Relaxed structures from a DFT study of these cases:
- solid Gd(thd)3(C7H10N2) (C7H10N2 has SMILES CN(C)c1ccncc1); molecular crystal, hypothetical packing copied from the Tb analogue
- gaseous Gd(thd)3(C7H10N2) (C7H10N2 has SMILES CN(C)c1ccncc1); hypothetical packing copied from the Tb analogue

They can include metastable forms, forms that only their symmetry keeps from distorting, and reference structures, such as a clean host or a free molecule. Many lattices were held, and may come from another functional.

The crystal (GdC40H67N2O6), relaxed in rev-vdW-DF2 with the lattice free:
{"group": "P2_1", "cell": {"a": 10.814, "b": 18.763, "c": 10.869, "beta": 110.87}, "sites": [["C", "2a", 0.0076, 0.4686, 0.4728], ["C", "2a", 0.0156, 0.8112, 0.9066], ["C", "2a", 0.0301, 0.121, 0.5283], ["C", "2a", 0.0585, 0.4045, 0.961], ["C", "2a", 0.0637, 0.1938, 0.5398], ["C", "2a", 0.0831, 0.5929, 0.5698], ["C", "2a", 0.0898, 0.3666, 0.0936], ["C", "2a", 0.0913, 0.776, 0.0239], ["C", "2a", 0.1029, 0.4226, 0.2003], ["C", "2a", 0.1068, 0.1161, 0.0408], ["C", "2a", 0.1158, 0.5129, 0.5738], ["C", "2a", 0.1361, 0.4855, 0.7131], ["C", "2a", 0.1476, 0.2642, 0.7457], ["C", "2a", 0.1527, 0.1265, 0.2816], ["C", "2a", 0.1707, 0.6772, 0.2555], ["C", "2a", 0.1792, 0.7193, 0.0311], ["C", "2a", 0.1908, 0.2201, 0.6483], ["C", "2a", 0.2219, 0.326, 0.1284], ["C", "2a", 0.2469, 0.506, 0.5484], ["C", "2a", 0.2507, 0.8955, 0.3777], ["C", "2a", 0.2515, 0.682, 0.1646], ["C", "2a", 0.2657, 0.2689, 0.5847], ["C", "2a", 0.2822, 0.1596, 0.7225], ["C", "2a", 0.2934, 0.6068, 0.1405], ["C", "2a", 0.3167, 0.9541, 0.0391], ["C", "2a", 0.3271, 0.148, 0.1921], ["C", "2a", 0.3325, 0.881, 0.6246], ["C", "2a", 0.3681, 0.9075, 0.5069], ["C", "2a", 0.3692, 0.162, 0.085], ["C", "2a", 0.3711, 0.892, 0.8644], ["C", "2a", 0.3764, 0.7269, 0.2335], ["C", "2a", 0.3864, 0.9155, 0.7474], ["C", "2a", 0.408, 0.9865, 0.517], ["C", "2a", 0.4216, 0.1619, 0.3193], ["C", "2a", 0.4319, 0.9339, 0.9938], ["C", "2a", 0.4549, 0.688, 0.6685], ["C", "2a", 0.4721, 0.384, 0.9041], ["C", "2a", 0.4871, 0.8623, 0.5061], ["C", "2a", 0.4935, 0.5011, 0.0187], ["C", "2a", 0.4945, 0.189, 0.1081], ["Gd", "2a", 0.1853, 0.7483, 0.7299], ["H", "2a", 0.0071, 0.9844, 0.6289], ["H", "2a", 0.01, 0.4529, 0.178], ["H", "2a", 0.0183, 0.0895, 0.046], ["H", "2a", 0.0343, 0.4116, 0.4831], ["H", "2a", 0.0386, 0.9313, 0.0701], ["H", "2a", 0.0427, 0.4879, 0.7324], ["H", "2a", 0.0513, 0.1056, 0.2469], ["H", "2a", 0.0589, 0.3682, 0.8818], ["H", "2a", 0.0766, 0.7915, 0.1142], ["H", "2a", 0.0766, 0.1684, 0.9925], ["H", "2a", 0.0784, 0.3066, 0.6929], ["H", "2a", 0.0789, 0.6463, 0.2107], ["H", "2a", 0.0879, 0.9738, 0.5131], ["H", "2a", 0.0953, 0.0842, 0.5987], ["H", "2a", 0.098, 0.2305, 0.797], ["H", "2a", 0.126, 0.3975, 0.2972], ["H", "2a", 0.1347, 0.4454, 0.9704], ["H", "2a", 0.1446, 0.7298, 0.2843], ["H", "2a", 0.1466, 0.083, 0.9799], ["H", "2a", 0.1499, 0.1818, 0.3159], ["H", "2a", 0.1674, 0.9311, 0.3708], ["H", "2a", 0.1688, 0.4295, 0.7229], ["H", "2a", 0.1825, 0.4605, 0.2052], ["H", "2a", 0.2003, 0.3113, 0.527], ["H", "2a", 0.2068, 0.5726, 0.0916], ["H", "2a", 0.2107, 0.5177, 0.7882], ["H", "2a", 0.213, 0.0936, 0.3654], ["H", "2a", 0.2145, 0.8404, 0.3713], ["H", "2a", 0.2179, 0.2864, 0.0521], ["H", "2a", 0.2299, 0.6495, 0.3472], ["H", "2a", 0.2332, 0.1238, 0.7716], ["H", "2a", 0.2347, 0.289, 0.8203], ["H", "2a", 0.236, 0.5255, 0.4493], ["H", "2a", 0.2435, 0.987, 0.9635], ["H", "2a", 0.2461, 0.2979, 0.2232], ["H", "2a", 0.2659, 0.906, 0.0546], ["H", "2a", 0.2771, 0.4495, 0.5547], ["H", "2a", 0.2809, 0.9064, 0.2928], ["H", "2a", 0.3029, 0.2388, 0.5178], ["H", "2a", 0.3035, 0.1536, 0.9838], ["H", "2a", 0.3035, 0.3634, 0.137], ["H", "2a", 0.3164, 0.1269, 0.6565], ["H", "2a", 0.326, 0.5368, 0.6217], ["H", "2a", 0.3316, 0.0206, 0.5324], ["H", "2a", 0.3509, 0.7813, 0.2536], ["H", "2a", 0.3513, 0.2933, 0.6615], ["H", "2a", 0.352, 0.5819, 0.2354], ["H", "2a", 0.3533, 0.6084, 0.0775], ["H", "2a", 0.3536, 0.9852, 0.1313], ["H", "2a", 0.3704, 0.1821, 0.7987], ["H", "2a", 0.3815, 0.6987, 0.5706], ["H", "2a", 0.3876, 0.3698, 0.9338], ["H", "2a", 0.3989, 0.1526, 0.408], ["H", "2a", 0.4087, 0.4882, 0.0484], ["H", "2a", 0.4207, 0.0033, 0.4249], ["H", "2a", 0.4264, 0.3706, 0.4031], ["H", "2a", 0.4327, 0.4105, 0.8073], ["H", "2a", 0.4367, 0.7018, 0.3277], ["H", "2a", 0.4375, 0.7305, 0.1715], ["H", "2a", 0.442, 0.039, 0.9091], ["H", "2a", 0.445, 0.9631, 0.7525], ["H", "2a", 0.4546, 0.5288, 0.923], ["H", "2a", 0.4626, 0.8052, 0.4978], ["H", "2a", 0.4728, 0.7008, 0.9742], ["H", "2a", 0.4769, 0.8347, 0.1053], ["H", "2a", 0.4851, 0.3775, 0.5787], ["H", "2a", 0.4973, 0.4966, 0.4022], ["N", "2a", 0.203, 0.1236, 0.1737], ["N", "2a", 0.4166, 0.7026, 0.7711], ["O", "2a", 0.0068, 0.7426, 0.5351], ["O", "2a", 0.0225, 0.7968, 0.7939], ["O", "2a", 0.1647, 0.6305, 0.6612], ["O", "2a", 0.2084, 0.6973, 0.9332], ["O", "2a", 0.2583, 0.8256, 0.6041], ["O", "2a", 0.3069, 0.8361, 0.8725]]}

A free molecule (40 C, 1 Gd, 67 H, 2 N and 6 O atoms), relaxed in rev-vdW-DF2:
116
pbc="F F F"
H 3.111 1.706 3.551
H 3.319 -2.613 3.034
H -2.513 -4.539 -0.762
H 3.833 1.74 -1.845
H -3.491 3.423 0.253
H 1.323 1.71 1.861
H 1.515 -2.392 1.381
H 4.097 1.22 5.563
H 5.333 1.381 4.282
H 5.681 0.43 5.75
H 5.509 -2.255 3.833
H 4.289 -2.526 5.112
H 5.794 -1.652 5.486
H -2.047 -5.607 -2.701
H -2.852 -5.194 -4.232
H -3.64 -4.798 -2.688
H 0.032 -4.329 -3.493
H -0.124 -2.636 -4.036
H -0.813 -3.962 -5.023
H -3.846 -2.361 -3.455
H -3.073 -2.809 -5
H -2.396 -1.481 -4.007
H -0.358 -3.261 2.977
H -1.162 -4.707 3.656
H -0.178 -4.849 2.174
H -2.57 -2.021 2.899
H -3.369 -3.454 3.621
H -3.987 -2.752 2.099
H -3.142 -5.709 2.521
H -2.218 -5.918 1.016
H -3.781 -5.052 0.998
H 1.085 4.07 -2.945
H 1.116 5.484 -1.854
H 0.028 4.103 -1.507
H 4.32 3.731 -0.983
H 3.638 3.859 -2.63
H 3.586 5.255 -1.529
H 2.763 3.74 1.053
H 0.996 3.905 0.813
H 2.082 5.287 0.479
H 4.475 -1.542 -0.185
H 4.896 -2.725 -1.457
H 3.208 -2.592 -0.877
H 5.541 0.286 -1.648
H 4.977 0.524 -3.327
H 5.887 -0.94 -2.89
H 3.111 -0.958 -4.273
H 2.388 -2.231 -3.253
H 4.072 -2.398 -3.838
H -3.003 4.673 2.082
H -3.61 4.216 3.69
H -4.444 3.627 2.235
H -4.201 1.22 3.063
H -3.418 1.849 4.54
H -2.596 0.607 3.547
H -0.688 3.767 2.779
H -0.556 2.1 3.413
H -1.384 3.364 4.372
H -1.9 1.969 -3.703
H -1.796 3.667 -3.168
H -3.021 3.192 -4.377
H -5.217 1.233 -2.037
H -3.926 0.546 -3.061
H -5.02 1.803 -3.717
H -5.072 3.663 -1.269
H -4.799 4.197 -2.941
H -3.637 4.65 -1.673
O -1.087 -1.758 -1.867
O -1.05 -2.043 0.865
O 0.732 1.836 -0.671
O 1.609 -0.682 -1.411
O -1.456 1.02 1.302
O -2.018 0.964 -1.412
C 2.802 0.762 3.106
C 2.917 -1.624 2.82
C -1.995 -3.591 -0.668
C 2.878 1.32 -1.546
C -2.847 2.558 0.139
C 3.407 -0.466 3.474
C 1.795 0.77 2.156
C 1.903 -1.503 1.886
C -1.66 -2.898 -1.852
C -1.693 -3.127 0.625
C 1.884 2.207 -1.084
C 2.699 -0.071 -1.685
C -2.248 2.024 1.298
C -2.729 1.995 -1.147
N 4.407 -0.529 4.404
N 1.333 -0.334 1.539
C 4.9 0.688 5.026
C 5.027 -1.805 4.719
C -2.667 -4.847 -3.202
C -0.635 -3.608 -3.994
C -2.878 -2.468 -3.971
C -0.878 -4.196 2.722
C -3.073 -2.972 2.674
C -2.859 -5.219 1.576
C 1.018 4.387 -1.891
C 3.498 4.157 -1.579
C 1.982 4.191 0.417
C 4.12 -2.023 -1.111
C 5.129 -0.224 -2.533
C 3.316 -1.685 -3.47
C -3.454 3.852 2.662
C -3.233 1.501 3.511
C -1.209 2.982 3.352
C -2.49 2.865 -3.468
C -4.477 1.466 -2.819
C -4.295 3.841 -2.029
C -1.974 -3.482 -3.241
C -2.134 -3.903 1.88
C 2.127 3.73 -1.046
C 3.834 -0.975 -2.204
C -2.551 2.615 2.691
C -3.506 2.567 -2.347
Gd -0.372 -0.197 -0.344

A free molecule (40 C, 1 Gd, 67 H, 2 N and 6 O atoms), relaxed in rev-vdW-DF2:
116
pbc="F F F"
H 5.003 -1.175 -0.635
H 2.215 -4.09 -2.274
H -3.373 1.17 -3.999
H 3.182 2.711 2.192
H -2.454 -1.877 3.352
H 3.084 0.309 -0.29
H 0.427 -2.452 -1.846
H 6.222 -3.203 -0.159
H 6.541 -2.397 -1.723
H 6.871 -4.134 -1.535
H 4.06 -4.973 -3.187
H 3.956 -5.593 -1.513
H 5.528 -5.532 -2.356
H -3.706 3.357 -4.499
H -4.781 4.385 -3.523
H -4.995 2.62 -3.503
H -1.686 4.47 -3.356
H -1.593 4.503 -1.574
H -2.822 5.487 -2.426
H -3.414 3.422 -0.167
H -4.818 2.648 -0.951
H -4.638 4.424 -1.01
H -0.025 -1.776 -4.257
H -0.908 -2.327 -5.713
H -0.48 -0.605 -5.521
H -2.697 -3.38 -4.264
H -3.559 -2.41 -3.038
H -1.851 -2.841 -2.78
H -3.316 -1.718 -6.039
H -2.934 0.01 -5.874
H -4.199 -0.732 -4.852
H 0.765 1.117 4.757
H 1.586 -0.338 5.381
H 0.486 -0.46 3.969
H 4.351 1.492 3.61
H 3.017 2.313 4.47
H 3.774 0.862 5.168
H 2.394 -1.583 2.658
H 3.457 -1.419 4.091
H 3.975 -0.767 2.511
H 3.848 4.414 -2.01
H 2.725 3.034 -2.205
H 4.252 2.827 -1.301
H 4.552 3.962 0.966
H 3.224 4.929 1.669
H 4.104 5.522 0.242
H 1.031 5.234 0.355
H 0.843 4.452 -1.236
H 1.978 5.822 -1.039
H -1.456 -3.755 3.924
H -1.666 -5.314 3.097
H -2.945 -4.081 2.991
H -1.545 -5.518 0.615
H -1.263 -4.071 -0.402
H -2.825 -4.287 0.428
H 0.851 -3.54 0.949
H 0.552 -5.003 1.939
H 0.76 -3.415 2.728
H -2.197 2.625 2.809
H -1.523 1.797 4.238
H -3.084 2.654 4.364
H -5.078 0.232 2.285
H -4.294 1.714 1.671
H -5.155 1.739 3.24
H -4.149 -0.937 4.349
H -4.133 0.589 5.258
H -2.636 -0.36 5.106
O -1.644 1.993 -1.293
O -1.04 -0.486 -2.315
O 0.961 0.306 1.659
O 1.189 2.108 -0.393
O -0.903 -1.734 0.423
O -1.943 0.674 1.295
C 4.014 -1.517 -0.935
C 2.474 -3.126 -1.84
C -2.648 1.018 -3.208
C 2.423 2.173 1.633
C -2.07 -1.389 2.463
C 3.812 -2.798 -1.505
C 2.932 -0.675 -0.74
C 1.464 -2.21 -1.603
C -2.47 2.054 -2.266
C -1.924 -0.188 -3.196
C 1.886 0.994 2.201
C 2.053 2.671 0.37
C -1.389 -2.182 1.517
C -2.344 -0.018 2.296
N 4.845 -3.667 -1.716
N 1.662 -0.992 -1.06
C 6.182 -3.33 -1.256
C 4.578 -5.006 -2.214
C -4.242 3.424 -3.539
C -2.281 4.526 -2.429
C -4.087 3.469 -1.035
C -0.806 -1.509 -4.982
C -2.59 -2.554 -3.542
C -3.212 -0.896 -5.313
C 1.242 0.167 4.464
C 3.451 1.331 4.224
C 3.106 -0.921 3.172
C 3.425 3.525 -1.514
C 3.701 4.619 0.726
C 1.566 4.922 -0.556
C -1.854 -4.231 3.014
C -1.737 -4.437 0.519
C 0.341 -3.925 1.844
C -2.455 2.038 3.702
C -4.515 1.133 2.578
C -3.546 -0.043 4.573
C -3.283 3.359 -2.346
C -2.152 -1.268 -4.271
C 2.435 0.423 3.524
C 2.703 3.938 -0.216
C -1.18 -3.692 1.747
C -3.21 0.754 3.308
Gd -0.336 0.392 -0.294
